DFT results

Within evGW@r2SCAN, PbCdS₂ (R3̄m) is found to have a theoretical minimum direct band gap of 1.816 eV.